Computed values

monoclinic Sr2MnWO6 (P21/c, no. 14) was studied in r2SCAN+rVV10 (remark: not the ground state), where its net magnetic moment μ equals 0.50 Bohr magnetons per atom. Within r2SCAN, Co6Ga5Ge (Cmmm) (spins ferromagnetic) is found to have a net magnetic moment μ of 0.27 Bohr magnetons per atom. trigonal VSn2PtSe8 (P3m1, no. 156) (uniaxially strained by -1.6% along [0001]) was studied in rVV10, where its net magnetic moment μ equals 0.11 Bohr magnetons per atom. Within r2SCAN, DyCu2Ga2 (I4/mmm) (on the lattice of DyCu2Si2) is found to have a net magnetic moment μ of 1.02 Bohr magnetons per atom.